Simulation summary

Ag$_{2}$MoBr$_{6}$ (R$\bar{3}$), uniaxially strained by +0.5% along [11$\bar{2}$0] / r2SCAN+rVV10 / total magnetic moment per atom 0.22 μB/atom
MnPtCo3Ni3 (Amm2), on the lattice of MnFeCo3Ni3 / DFT-r2SCAN / total magnetic moment per atom 1.41 μB/atom
Ta3NbFe4Co4Ga4 (P-43m), at 6 GPa / DFT-PBEsol / total magnetic moment per atom 0.25 μB/atom
Mo$_{2}$Ru$_{7}$Co (P3m1) / HSEsol / total magnetic moment per atom 0.19 μB/atom
V$_{2}$CrIr$_{9}$ (P4/mmm) / DFT-HSE06 / total magnetic moment per atom 0.17 μB/atom
Cr$_{3}$Fe$_{5}$ (Cmmm), under biaxial strain of +2% in the (001) plane / DFT-r2SCAN (remark: doubtful) / total magnetic moment per atom 0.97 μB/atom
Mg$_{5}$CrNi$_{2}$O$_{8}$ (P4/mmm) / DFT-r2SCAN / total magnetic moment per atom 0.45 μB/atom
Fe$_{3}$Pd$_{3}$Mn$_{2}$ (Pmmm), under biaxial strain of +1.6% in the (001) plane / DFT-PBEsol (remark: not the ground state) / total magnetic moment per atom 2.09 μB/atom